formula, case, method, remark, result
cubic diamond (C), "complex formed by a C vacancy and a substitutional Mg impurity, charge -1, spin 3/2, about C2h symmetry, nucleus: C with 4 C at 1.49 to 1.55 Å, 1.49 Å from the atom with the most spin, mean of 4 alike", DD-PBE0 on HSE06 geometries, the ground state is unsure, A_iso(¹³C) -4.88 MHz; b(¹³C) (where A∥ = a + 2b) 0.42 MHz; N↑ − N↓ in the atom's Voronoi cell -0.004 electrons
4H-SiC, "complex formed by a H interstitial and a vanadium atom occupying a Si lattice site, 4H polytype, charge -2, spin 1, on the quasi-cubic site of Si, about Cs symmetry, nucleus: C with 3 Si at 1.82 to 1.84 Å and 1 V at 2.07 Å, 2.07 Å from the atom with the most spin", hybrid DFT (HSE06), -, A_iso(¹³C) -12.3 MHz; b(¹³C) (where A∥ = a + 2b) 0.39 MHz; N↑ − N↓ in the atom's Voronoi cell -0.001 electrons; s-projected spin magnetization within the atom's PAW sphere -0.004 electrons; spin-up minus spin-down p occupation in the atom's PAW sphere -0.016 electrons